At the AM05 level, Cr₂V (Fd3̄m) shows a N(E) within ~0.2 eV of E_F of 1.368 states/eV per atom. According to SOGGA11, AuTa₄ (I4/m) has a N(E) within ~0.2 eV of E_F of 0.897 states/eV per atom.